Calculated properties

Within LAK on r2SCAN geometries, an O atom (bonded to 1 In, 1 Ga and 1 Zn; 3.14 Å from the defect) at interstitial H (charge -1; as H on metal; nearest metals Zn at 1.7 Å, In at 2.2 Å, In at 2.2 Å, Ga at 2.9 Å and In at 3.3 Å) in underdense amorphous InGaZnO4 of density 4.75 g/cm³ (remark: such values missed their lab check; a learned potential made the glass; usually not the lowest form at this charge; includes a lasting rearrangement of the glass) is found to have a ¹⁷O NMR quadrupolar coupling parameter C_Q of 4.07 MHz.
Within PBE0-D3(BJ), the gas-phase reaction HfCp(NMe2)3 → HfCp(NMe2)2 + NMe2 is found to have a Hf-N bond length to the leaving ligand in the reactant of 2.047 Å, a total Wiberg-Mayer bond order to the leaving ligand of 0.93, a relaxed bond force constant k_relaxed for the bond that dissociates of 283 N/m, a sum of Bader atomic charges over the leaving ligand in the reactant of -0.61 e and a vertical bond dissociation energy, electronic energy only of 391 kJ/mol.
Within HSE06 ΔSCF on r2SCAN geometries, N on the O site (N_O) in zircon-type ZrSiO4 (charge -1, atom: Si with 3 O at 1.64 to 1.65 Å and 1 N at 1.65 Å, 1.7 Å from the defect) (remark: such values missed their lab check; the frozen core may make Si's shifts 10 to 20% too large) is found to have a change in silicon 2p binding energy from its perfect-crystal value of -1.16 eV.
the reaction [Ge(H3SiO4)(OH)3] + H2O ⇌ [Ge(H3SiO4)(OH)4]⁻ + H⁺ in aqueous solution (ligand, in any protonation state: silicate) was studied in PBE0-D3(BJ)/SMD//B3LYP-D4 with 12 explicit outer waters (remark: the same calculation in ωB97M-V/SMD missed its lab check; the method's mean absolute error on like measurements is 2.2 log units), where its acidity constant pK_a at 25 °C equals 9.4.
the aqueous complexation reaction [Ru(NH3)4(H2O)2]2+ + NH3 = [Ru(NH3)5(H2O)]2+ + H2O was studied in ωB97M-V/SMD//B3LYP-D4 with no outer waters (remark: this method missed its lab check; the method's mean absolute error on like measurements is 8.1 log units), where its log K for binding at 25 °C equals 6.4 and its standard Gibbs energy of reaction (ΔrG°) at 25 °C equals -36.6 kJ/mol.
the gas-phase electron-impact dissociative ionization LaBr2 + e⁻ → Br⁺ + LaBr + 2e⁻ was studied in PBE0-D3(BJ)//ωB97X-D3(BJ) (remark: not checked against measurements; a ground state's spin is unsure), where its thermodynamic energy threshold E_thr at 0 K equals 16.32 eV.
RbAg5Se3 (P4/nbm) (r2SCAN structure) was studied in r2SCAN+SOC (remark: its Fermi surface is small, so slight doping could change this greatly), where its resistivity–mean free path product for transport along a, constant-λ approximation equals 423 ×10⁻¹⁶ Ω m², its product of bulk resistivity and electron mean free path for current along c, with constant mean free path equals 882 ×10⁻¹⁶ Ω m² and its resistivity-mean free path product ρλ in the constant-λ approximation (from the orientationally averaged conductivity) equals 512 ×10⁻¹⁶ Ω m².
Within a mean-field microkinetic model on optB88-vdW//rev-vdW-DF2 (worse than guessing on published processes), thermal ALD of RuSi on Ru/Si-terminated CsCl-type RuSi(110) from Ru(C6H6)(chd), then SiHCl3, then H2 (doses: 10 Pa for 2 s then 100 Pa for 10 s then 100 Pa for 10 s, with 5 s purges, chd: 1,3-cyclohexadiene) (remark: this model missed its lab check; growth from the precursor alone may be false; the model has no sink for the precursor's carbon, so any that stays limits growth; some by-products' volatility is assumed; no growth of RuSi; that may be false, as this functional puts deposition too far uphill; the lack of growth may be false, as a ligand can't leave in the model) is found to have a net GPC (Ru, 200 °C) of 0.00 atoms/nm² and a net GPC (Si, 200 °C) of 0.00 atoms/nm².